DFT results

V2CSn MAX phase (space group P63/mmc), (11-20) surface, 6.2 Å film by HSE06 hybrid DFT (remark: doubtful: it includes the strain energy of another functional's geometry) => E_surf 2.10 J/m²
Nb2Ru5Ti3 (space group P2/m, monoclinic), (1 1 0) face, 5.6 Å thick film by PET-OMAD-S (machine-learned potential) => E_surf 2.58 J/m²
C2SV4Zn (space group P-6m2, hexagonal), (11-20) face, 7.5 Å thick film by PET-MAD-S 1.6 (machine-learned potential) => E_surf 2.23 J/m²
CaMnNiP2 (space group I-4m2, tetragonal), (1 0 0) face, 7.5 Å thick film by HSE06 hybrid DFT (remark: doubtful: it includes the strain energy of another functional's geometry) => E_surf 0.35 J/m²
BIrNSr (space group P4/nmm, tetragonal), (1 0 0) face, 13.1 Å thick film by HSE12 (remark: doubtful: it includes the strain energy of another functional's geometry) => E_surf 1.52 J/m²
C2Nb4SSn (space group P-6m2, hexagonal), (11-20) face, 4.9 Å thick film by PET-OMat-S (machine-learned potential) => E_surf 1.88 J/m²
Cl4Cs2F2Mn (space group I4/mmm, tetragonal), (1 0 0) face, 3.4 Å thick film by HSE06 hybrid DFT => E_surf 0.13 J/m²
MgZn2S2Te (space group Imm2), (100) surface, 6.0 Å film by r2SCAN+D4 => E_surf 0.51 J/m²